Simulation summary

SevenNet-l3i5 (machine-learned potential) run on TiVO4 (I-4m2) finished: lowest optical phonon at the zone centre (negative if imaginary) = 19.43 cm⁻¹